Simulation summary

Q: What does PBEsol+D3 give for Ba<sub>2</sub>CaGa<sub>2</sub>P<sub>4</sub> (C2/m) (remark: doubtful: it includes the strain energy of another functional's geometry)?
A: The E<sub>form</sub> is -0.97 eV per atom.